Computed values

LaAsP4 (P2_1/m) | HSE06 with spin–orbit coupling | undoped Seebeck coefficient (300 K) -426 μV/K | undoped Seebeck coefficient (600 K) -236 μV/K | undoped Seebeck coefficient (900 K) -181 μV/K